DFT results

AM05 run on BaMn₂Sb₂O (space group P4/mmm) finished: net spin moment = 0.00 μB per atom
EV93 run on orthorhombic beryllium silicon nitride finished: theoretical band gap = 5.62 eV